Relaxed structures from a DFT study of interstitial O at the As core of the 90° Shockley partial in GaAs (F-43m)

They can include metastable forms and reference structures, such as a clean host or a free molecule. Learned potentials proposed many of the starting structures, and made any amorphous part.

The defect in the dipole's cell (As288Ga288O, charge +2), relaxed in r2SCAN:
577
Lattice="19.6274 -19.6999 0.0151 21.968 19.6999 -0.0305 0 0 16.0337" pbc="T T T"
Ga 17.996 -12.708 0.009
As 10.98 -10.256 0.02
As 17.968 -10.248 0.007
Ga 20.287 -9.43 0.005
As 20.326 -6.971 0.006
As 27.201 -6.987 0.002
Ga 29.505 -6.199 0.02
Ga 8.601 -6.127 0.014
Ga 15.704 -6.146 0.001
Ga 22.644 -6.147 0.003
As 8.511 -3.664 0.016
As 15.829 -3.687 -0.001
As 22.774 -3.686 0
As 29.567 -3.736 0.037
Ga 3.816 -2.87 0.008
Ga 18.19 -2.872 0.004
Ga 25.098 -2.854 -0.004
As 18.526 -0.426 0.003
Ga 1.114 0.425 0.004
As 35.438 2.824 -0.004
As 21.138 2.875 0.001
As 28.127 2.947 0.043
As 14.35 2.998 -0.003
Ga 23.469 3.716 0.007
Ga 37.749 3.711 -0.019
Ga 16.642 3.751 -0.001
As 30.598 6.099 0.032
As 16.71 6.183 0.006
As 23.581 6.17 0.003
Ga 19.005 6.993 0
Ga 25.91 6.986 0.011
Ga 32.933 6.954 -0.002
As 12.134 9.41 -0.012
As 19.025 9.439 0.001
As 25.947 9.446 0.001
Ga 14.433 10.201 0.024
Ga 21.323 10.267 -0.006
Ga 28.276 10.258 0.009
As 21.284 12.723 -0.014
As 28.251 12.725 -0.008
Ga 16.69 13.464 -0.015
Ga 23.587 13.546 -0.015
As 23.478 16.003 -0.028
As 3.466 -0.415 0.058
Ga 7.896 0.426 0.068
Ga 27.83 0.536 0.091
Ga 30.555 3.608 0.091
As 14.408 12.637 0.063
Ga 31.877 -3.016 0.199
Ga 13.898 0.615 0.246
As 32.395 -0.626 0.705
Ga 11.622 0.616 1.334
As 34.699 -0.617 1.723
Ga 12.178 -6.064 1.946
As 12.237 -3.577 1.861
Ga 24.318 0.434 1.945
As 10.964 2.933 1.904
As 16.982 -16.815 2.002
Ga 19.284 -15.979 2.008
As 19.168 -13.529 2.009
As 26.042 -13.501 1.99
Ga 14.466 -12.747 2.013
Ga 21.471 -12.708 2.007
As 14.465 -10.264 2.008
As 21.438 -10.255 2.006
As 28.306 -10.256 1.991
Ga 30.616 -9.508 2.001
Ga 9.817 -9.396 2.028
Ga 16.8 -9.435 2.013
Ga 23.739 -9.43 2.007
As 30.608 -7.082 2.006
As 16.842 -6.966 2.019
As 23.767 -6.978 2.007
As 9.83 -6.903 2.015
Ga 19.179 -6.153 2.012
Ga 26.071 -6.174 2.004
As 5.027 -3.673 2.021
As 19.309 -3.692 2.017
As 26.158 -3.717 2.007
Ga 35.104 -3.032 1.994
Ga 21.648 -2.856 2.003
Ga 28.452 -2.917 2.03
Ga 14.675 -2.826 1.982
As 21.963 -0.406 1.993
Ga 17.485 0.426 2.023
Ga 39.28 0.435 1.956
As 4.235 2.876 1.997
As 17.713 2.875 2.005
As 24.621 2.885 2.007
Ga 34.145 3.57 2.002
Ga 20.02 3.705 2.006
Ga 6.487 3.764 1.962
Ga 13.211 3.821 1.978
As 34.096 6.071 1.992
As 13.269 6.236 2.004
As 20.128 6.158 2.004
As 27.074 6.185 2.031
Ga 29.435 6.946 2.043
Ga 8.7 7.014 1.95
Ga 15.577 6.981 2.011
Ga 22.436 6.993 2.007
As 15.584 9.415 2.022
As 29.463 9.434 2.015
As 22.473 9.45 2.001
Ga 17.874 10.24 2.005
Ga 24.787 10.276 2.003
As 17.836 12.688 1.999
As 24.763 12.737 1.993
Ga 20.121 13.525 1.991
Ga 27.082 13.564 1.998
As 20.01 15.979 1.975
Ga 22.29 16.817 1.973
As 21.974 19.275 1.972
Ga 32.894 -6.305 2.106
Ga 7.347 -2.809 2.058
As 28.741 -0.466 2.063
As 15.18 -0.407 2.065
Ga 4.637 0.433 2.055
As 31.694 2.767 2.136
Ga 26.975 3.733 2.058
As 32.856 -3.876 2.223
As 7.027 -0.353 2.197
Ga 31.003 0.396 2.447
As 11.759 -0.371 3.67
Ga 11.173 -2.77 3.918
As 38.085 -0.429 3.898
Ga 35.698 0.416 3.853
Ga 9.855 3.811 3.935
As 9.844 6.236 3.948
As 20.437 -16.82 4.012
Ga 22.725 -15.984 4.014
As 15.675 -13.542 4.011
As 22.614 -13.538 4.012
Ga 17.996 -12.716 4.011
Ga 24.904 -12.715 4.008
As 10.981 -10.266 4.025
As 17.97 -10.258 4.012
As 24.864 -10.272 4.009
Ga 27.159 -9.477 4
Ga 13.304 -9.395 4.005
Ga 20.288 -9.439 4.011
As 20.327 -6.981 4.011
As 27.159 -7.044 4.007
As 13.325 -6.904 3.985
Ga 29.468 -6.336 4.009
Ga 22.639 -6.152 4.01
Ga 15.681 -6.116 4.02
Ga 8.674 -6.018 4.025
As 29.461 -3.921 3.999
As 36.242 -3.767 4.014
As 22.756 -3.696 4.009
As 15.777 -3.647 4.03
As 8.696 -3.506 4.027
Ga 3.792 -2.882 4.013
Ga 18.16 -2.854 4.017
Ga 25.068 -2.869 4.009
As 3.455 -0.425 4.013
As 25.325 -0.415 3.996
Ga 1.129 0.429 3.988
Ga 20.856 0.428 4.022
Ga 27.624 0.411 3.994
As 14.29 2.879 3.965
As 21.142 2.877 4.011
As 35.415 2.856 3.985
As 7.572 2.993 3.987
Ga 16.588 3.691 4.006
Ga 23.473 3.713 4.01
Ga 37.752 3.701 3.97
As 16.685 6.14 4.012
As 23.59 6.174 4.01
Ga 32.937 6.94 4.006
Ga 12.138 7.018 4.005
Ga 18.985 6.965 4.008
Ga 25.914 7.017 4.025
As 12.13 9.442 4.007
As 19.015 9.416 4.004
As 25.964 9.479 4.011
Ga 14.443 10.19 4.032
Ga 21.312 10.254 4.005
Ga 28.301 10.3 4.011
As 21.277 12.71 3.995
As 28.307 12.785 3.997
Ga 16.693 13.482 4.009
Ga 23.577 13.535 3.994
As 23.462 15.99 3.98
Ga 18.856 16.819 3.969
As 18.502 -0.408 4.068
Ga 14.062 0.417 4.059
As 28.133 2.839 4.054
Ga 30.56 3.61 4.134
As 30.592 6.097 4.074
As 14.428 12.617 4.066
Ga 31.671 -3.045 4.227
Ga 8.051 0.609 4.26
As 31.158 -0.641 4.765
Ga 10.32 0.61 5.35
As 28.869 -0.627 5.802
As 34.798 -0.48 5.903
Ga 39.251 0.424 5.916
As 10.942 2.928 5.915
As 16.96 -16.823 6.008
Ga 19.27 -15.991 6.014
As 19.158 -13.537 6.019
As 26.041 -13.5 6.024
Ga 14.507 -12.703 6.016
Ga 21.464 -12.718 6.018
As 21.43 -10.264 6.018
As 28.309 -10.259 6.003
As 14.484 -10.235 6.006
Ga 30.612 -9.488 6.028
Ga 9.818 -9.402 6.029
Ga 16.815 -9.425 6.014
Ga 23.731 -9.441 6.011
As 30.608 -7.06 6.032
As 16.853 -6.964 6.011
As 23.755 -6.992 6.015
As 9.83 -6.909 6.027
Ga 19.186 -6.152 6.014
Ga 26.06 -6.202 6.012
Ga 12.175 -6.065 6.008
As 26.129 -3.756 6.014
As 5.004 -3.698 6.011
As 19.31 -3.695 6.013
As 12.228 -3.572 6.004
Ga 28.429 -3.03 5.987
Ga 21.646 -2.862 6.014
Ga 35.087 -2.945 6.001
Ga 7.317 -2.831 6.013
As 21.959 -0.413 6.024
Ga 4.484 0.436 6.038
Ga 24.278 0.446 6.011
As 4.231 2.887 6.005
As 17.693 2.867 6.016
As 24.609 2.889 6.02
Ga 13.234 3.723 5.974
Ga 20.011 3.695 6.013
Ga 26.967 3.713 6.024
Ga 34.235 3.688 6.03
Ga 6.496 3.764 6.017
As 13.258 6.164 5.992
As 20.121 6.152 6.014
As 27.07 6.173 6.026
As 34.154 6.151 6.008
Ga 8.705 7.006 5.968
Ga 15.559 6.957 6.016
Ga 22.432 6.984 6.012
Ga 29.417 6.974 6.049
As 15.581 9.394 6.03
As 22.469 9.442 6.01
As 29.456 9.451 6.022
Ga 17.874 10.221 6.008
Ga 24.781 10.27 6.014
As 17.846 12.666 5.999
As 24.752 12.728 6.001
Ga 20.122 13.53 5.996
Ga 27.072 13.543 5.996
As 20.014 15.989 5.977
Ga 22.294 16.827 5.982
As 21.981 19.286 5.955
Ga 32.906 -6.301 6.078
As 32.878 -3.868 6.145
Ga 14.64 -2.796 6.058
As 6.78 -0.411 6.096
Ga 17.33 0.425 6.072
As 31.909 2.82 6.144
As 14.932 -0.344 6.197
Ga 32.571 0.439 6.427
As 10.19 -0.399 7.674
Ga 10.829 -2.796 7.919
As 25.495 -0.415 7.942
Ga 27.89 0.426 7.893
Ga 35.939 0.388 7.869
Ga 9.869 3.778 7.933
As 20.431 -16.821 8.021
Ga 22.721 -15.987 8.025
As 15.678 -13.531 8.024
As 22.62 -13.534 8.022
Ga 17.998 -12.708 8.025
Ga 24.901 -12.676 8.017
As 10.981 -10.256 8.037
As 17.968 -10.248 8.024
As 24.877 -10.235 8.017
Ga 13.313 -9.421 8.014
Ga 20.287 -9.431 8.022
Ga 27.182 -9.439 8.007
As 20.324 -6.972 8.023
As 27.204 -6.993 8.016
As 13.354 -6.945 7.992
Ga 29.51 -6.214 8.031
Ga 8.601 -6.127 8.032
Ga 15.703 -6.146 8.019
Ga 22.642 -6.15 8.02
As 29.572 -3.758 8.02
As 36.244 -3.799 7.983
As 8.51 -3.664 8.033
As 15.827 -3.687 8.018
As 22.764 -3.689 8.02
Ga 3.815 -2.87 8.026
Ga 18.187 -2.872 8.024
Ga 25.084 -2.858 8.011
As 18.519 -0.426 8.025
As 38.237 -0.438 7.956
Ga 1.111 0.424 8.022
Ga 20.844 0.429 8.013
As 35.447 2.823 8.011
As 7.622 2.89 8
As 21.137 2.876 8.02
As 28.18 2.864 7.998
As 14.348 2.998 8.014
Ga 23.469 3.716 8.02
Ga 37.756 3.712 7.998
Ga 16.639 3.751 8.017
As 30.6 6.107 8.044
As 9.838 6.206 7.966
As 16.708 6.184 8.024
As 23.579 6.17 8.021
Ga 12.139 6.975 7.994
Ga 19.003 6.994 8.017
Ga 25.909 6.985 8.029
Ga 32.939 6.955 8.013
As 12.138 9.4 7.998
As 19.023 9.44 8.018
As 25.946 9.446 8.02
Ga 14.438 10.189 8.033
Ga 21.32 10.269 8.012
Ga 28.274 10.259 8.028
As 21.283 12.724 8.004
As 28.25 12.726 8.01
Ga 16.697 13.459 7.997
Ga 23.585 13.549 8.004
As 23.476 16.005 7.99
Ga 18.861 16.798 7.984
As 3.464 -0.415 8.076
Ga 7.895 0.425 8.084
Ga 30.587 3.624 8.093
As 14.418 12.623 8.062
Ga 31.884 -3.035 8.201
Ga 13.897 0.615 8.265
As 32.457 -0.645 8.679
Ga 11.622 0.616 9.351
As 34.73 -0.627 9.741
As 12.236 -3.577 9.879
As 28.805 -0.475 9.93
As 10.963 2.933 9.921
As 16.981 -16.815 10.023
Ga 19.284 -15.98 10.027
As 19.167 -13.53 10.026
As 26.04 -13.503 10.007
Ga 14.47 -12.746 10.03
Ga 21.471 -12.709 10.024
As 14.467 -10.263 10.025
As 21.438 -10.255 10.023
As 28.306 -10.262 10.007
Ga 30.619 -9.526 10.012
Ga 9.817 -9.399 10.045
Ga 16.801 -9.435 10.03
Ga 23.74 -9.43 10.023
As 30.618 -7.105 10.009
As 16.842 -6.966 10.036
As 23.77 -6.978 10.022
As 9.829 -6.905 10.032
Ga 19.179 -6.153 10.03
Ga 26.077 -6.176 10.016
Ga 12.177 -6.065 9.964
As 5.026 -3.673 10.039
As 19.308 -3.692 10.037
As 26.172 -3.717 10.011
Ga 35.131 -3.044 10.003
Ga 21.647 -2.857 10.023
Ga 28.479 -2.941 10.013
Ga 14.673 -2.825 10.001
As 21.97 -0.408 10.007
Ga 17.482 0.428 10.045
Ga 24.328 0.431 9.96
Ga 39.278 0.435 9.979
As 4.234 2.875 10.014
As 17.711 2.877 10.024
As 24.633 2.878 10.014
Ga 34.158 3.573 10.016
Ga 20.019 3.707 10.024
Ga 27.005 3.679 10.03
Ga 6.486 3.762 9.978
Ga 13.21 3.821 9.996
As 27.086 6.146 10.026
As 34.101 6.073 10.008
As 13.268 6.236 10.023
As 20.126 6.16 10.022
Ga 8.699 7.01 9.966
Ga 15.576 6.982 10.029
Ga 22.434 6.994 10.024
As 15.582 9.415 10.04
As 29.463 9.429 10.031
As 22.471 9.451 10.019
Ga 17.872 10.24 10.023
Ga 24.786 10.276 10.021
As 17.835 12.688 10.018
As 24.761 12.737 10.011
Ga 20.12 13.526 10.009
Ga 27.081 13.563 10.016
As 20.009 15.98 9.994
Ga 22.289 16.818 9.993
As 21.973 19.275 9.992
Ga 32.908 -6.339 10.105
Ga 7.346 -2.809 10.076
As 15.177 -0.406 10.085
Ga 4.636 0.432 10.072
As 31.71 2.777 10.139
Ga 29.437 6.941 10.058
As 32.896 -3.918 10.196
As 7.026 -0.353 10.214
Ga 31.071 0.394 10.373
As 11.757 -0.371 11.688
Ga 27.652 0.46 11.849
Ga 11.171 -2.771 11.935
As 38.078 -0.43 11.922
Ga 35.688 0.411 11.89
As 20.437 -16.82 12.03
Ga 22.724 -15.985 12.032
As 15.673 -13.544 12.029
As 22.614 -13.538 12.029
Ga 17.995 -12.717 12.029
Ga 24.904 -12.717 12.025
As 10.982 -10.267 12.042
As 17.971 -10.258 12.029
As 24.863 -10.274 12.025
Ga 27.158 -9.48 12.015
Ga 13.304 -9.395 12.022
Ga 20.289 -9.438 12.028
As 20.33 -6.98 12.028
As 27.16 -7.048 12.021
As 13.325 -6.904 12.002
Ga 29.477 -6.368 12.008
Ga 22.644 -6.15 12.025
Ga 15.682 -6.116 12.037
Ga 8.673 -6.02 12.042
As 29.5 -3.958 11.977
As 36.241 -3.77 12.039
As 22.769 -3.693 12.024
As 15.778 -3.647 12.048
As 8.695 -3.508 12.044
Ga 3.79 -2.883 12.032
Ga 18.161 -2.853 12.036
Ga 25.089 -2.873 12.013
As 3.454 -0.426 12.032
As 25.367 -0.416 11.998
Ga 1.128 0.429 12.009
Ga 20.866 0.427 12.039
As 14.289 2.881 11.983
As 21.148 2.876 12.024
As 35.41 2.853 12.008
As 7.572 2.992 12.004
Ga 16.587 3.694 12.024
Ga 23.481 3.711 12.018
Ga 37.749 3.698 11.99
Ga 9.855 3.811 11.952
As 16.683 6.143 12.032
As 9.844 6.236 11.965
As 23.593 6.171 12.021
Ga 32.939 6.939 12.023
Ga 12.137 7.018 12.025
Ga 18.984 6.967 12.026
Ga 25.923 6.995 12.025
As 12.129 9.442 12.028
As 19.013 9.418 12.023
As 25.968 9.463 12.019
Ga 21.311 10.255 12.022
Ga 28.301 10.295 12.027
As 21.274 12.71 12.014
As 28.307 12.781 12.014
Ga 16.691 13.48 12.029
Ga 23.575 13.535 12.012
As 23.459 15.99 11.999
Ga 18.855 16.818 11.99
As 18.508 -0.407 12.085
Ga 14.059 0.419 12.078
As 28.148 2.855 12.07
Ga 30.578 3.605 12.146
As 30.596 6.093 12.088
Ga 14.442 10.189 12.053
As 14.427 12.615 12.087
Ga 31.736 -3.115 12.187
Ga 8.051 0.609 12.276
As 31.301 -0.713 12.597
Ga 10.321 0.611 13.369
As 29.013 -0.775 13.476
As 34.764 -0.481 13.937
Ga 39.245 0.422 13.938
As 10.942 2.929 13.933
As 16.957 -16.824 14.028
Ga 19.268 -15.991 14.032
As 19.157 -13.538 14.036
As 26.042 -13.5 14.041
Ga 14.501 -12.709 14.034
Ga 21.464 -12.718 14.036
As 21.43 -10.263 14.035
As 28.308 -10.257 14.021
As 14.482 -10.239 14.023
Ga 30.61 -9.483 14.049
Ga 9.818 -9.403 14.046
Ga 16.813 -9.427 14.031
Ga 23.732 -9.441 14.028
As 16.855 -6.965 14.027
As 23.757 -6.991 14.031
As 9.83 -6.91 14.043
Ga 19.188 -6.152 14.03
Ga 26.062 -6.203 14.028
Ga 12.175 -6.065 14.025
As 26.145 -3.754 14.025
As 5.005 -3.699 14.028
As 19.317 -3.694 14.028
As 12.229 -3.572 14.021
Ga 28.474 -3.126 13.992
Ga 21.656 -2.861 14.029
Ga 35.081 -2.942 14.025
Ga 7.317 -2.832 14.029
As 21.983 -0.413 14.034
Ga 24.309 0.447 14.022
As 4.232 2.887 14.022
As 17.696 2.867 14.031
As 24.607 2.891 14.034
Ga 13.233 3.726 13.993
Ga 20.015 3.694 14.026
Ga 6.497 3.765 14.035
As 34.147 6.142 14.027
As 13.257 6.168 14.013
As 20.124 6.151 14.029
As 27.073 6.171 14.037
Ga 8.705 7.008 13.986
Ga 15.558 6.962 14.037
Ga 22.436 6.981 14.026
As 22.471 9.44 14.024
As 29.457 9.446 14.038
Ga 17.871 10.223 14.027
Ga 24.785 10.261 14.023
As 17.842 12.668 14.022
As 24.754 12.722 14.014
Ga 20.119 13.531 14.015
Ga 27.072 13.541 14.012
As 20.009 15.989 14
Ga 22.29 16.827 14.001
As 21.976 19.286 13.975
As 30.604 -7.054 14.054
Ga 32.905 -6.301 14.104
Ga 14.64 -2.796 14.074
As 6.781 -0.412 14.114
Ga 4.485 0.436 14.054
Ga 17.333 0.426 14.087
Ga 26.957 3.713 14.052
Ga 34.213 3.676 14.05
Ga 29.422 6.967 14.068
As 15.577 9.4 14.054
As 32.874 -3.87 14.175
As 14.934 -0.344 14.213
As 31.883 2.804 14.166
Ga 32.501 0.416 14.443
O 29.234 0.126 14.955
As 10.19 -0.399 15.692
Ga 10.83 -2.796 15.935
Ga 35.918 0.388 15.89
As 20.433 -16.821 16.037
Ga 22.722 -15.986 16.041
As 15.676 -13.532 16.041
As 22.621 -13.533 16.039
Ga 24.902 -12.674 16.034
As 24.878 -10.233 16.034
Ga 13.312 -9.422 16.031
Ga 27.182 -9.435 16.025
As 13.355 -6.946 16.009
As 36.23 -3.794 16.012
As 25.499 -0.407 15.972
As 38.221 -0.437 15.975
Ga 20.854 0.427 16.022
As 7.623 2.891 16.017
Ga 9.87 3.78 15.951
As 9.838 6.209 15.984
Ga 12.138 6.982 16.014
Ga 18.851 16.799 16.006
